DFT results

* BiSbBr (Cm), on the lattice of BiSbCl: r2SCAN+D3(BJ) (remark: doubtful: the gap is so narrow that the bands may be crossed or inverted) calculated smallest direct gap 0.541 eV
* Mo2S3Se (P3m1), +1.5% biaxial strain in the (0001) plane: DFT (LDA) hole mass (harmonic mean over directions) 0.677 m_e